Simulation summary

crystal  system  method  remark  result
EtOH adsorbed on amorphous Al2O3 with 7.2 OH per nm²  coverage 0.90 per nm², intact  r²SCAN+rVV10  one small patch, and a learned potential made the glass; the surface is metastable, as it has a lower form  surface deformation energy 0.37 eV; adsorbate preparation energy 0.04 eV; interaction energy of adsorbate and substrate frozen in their adsorbed geometries -1.57 eV; nonlocal correlation contribution to the adsorption energy (dispersion) -0.24 eV
2V_S (adjacent, on opposite sides of the layer) in free-standing monolayer 1T-HfS2  -  HSE06  the spin is unsure; a carrier spreads over the cell; such sites, shapes and spins missed their lab check  μ_spin, net, at charge 0 2 Bohr magnetons